DFT results

r2SCAN meta-GGA gives Ge at the Σ9 (221)[1-10] symmetric tilt grain boundary in fcc Rh (substituting for Rh 0.6 Å from the boundary plane, one solute atom per 0.87 nm²) (remark: this method missed its lab check) a segregation energy from a substitutional site in bulk Rh (negative if bound) of -0.43 eV.